DFT results

perovskite SrTiO$_3$ with 6 Sr replaced by Ca and 6 Ti by Hf in a supercell of 8 formula units, a single unstressed quasi-random cell / HSE06 on r2SCAN+rVV10 geometries (remark: not checked against measurements; the perovskite cell's tilts and polarity may come from its cation order) / formation energy relative to 0.25 perovskite SrTiO$_3$ + 0.75 perovskite CaHfO$_3$: 97.1 meV per formula unit